Computed values

bare, unpassivated (-111) surface of the monoclinic polymorph of ZrO2, surface Zr atom (bonded to 6 O, and to Cl of the adsorbate; 1.4 Å below the adsorbate-free surface's top heavy atom; one of 4 alike) beside the adsorbed product of the step HfCl3* → HfCl2* + Cl* (earlier: HfCl4 dissociates at its bond to Cl), surface coverage 0.75 nm⁻² by PBEsol ΔSCF on r²SCAN+rVV10 geometries (remark: its lab check passed, but had no case like this; the product may have lower forms; less sure for a transition metal in a compound) → XPS chemical shift of Zr 3d5/2 from the substrate component 0.15 eV